Computed values

InAl3AsBi3 (Cm, #8), under biaxial strain of -2.4% in the (001) plane | r²SCAN | energy relative to the unstrained cell 9.697 meV/atom | mean in-plane stress, positive in tension -2.141 GPa
anatase (titanium(IV) oxide), under biaxial strain of +2% in the (001) plane | DFT-LDA | calculated smallest direct gap 2.254 eV; vs measured: unstrained TiO2 (anatase, I41/amd): smallest direct gap 3.5 eV